Hf2TiN in Immm was studied in r2SCAN, where its particle elongation (Gibbs–Wulff construction) equals 1.03, its flatness of the minimum-surface-energy crystal shape equals 1.06, its Wulff area fraction of the main facet family equals 48 %, its area-weighted mean surface energy from the Wulff construction equals 2.088 J/m^2, its E_form (5 nm NP) equals -0.742 eV atom⁻¹ and its sphericity Ψ of the equilibrium particle shape equals 0.90.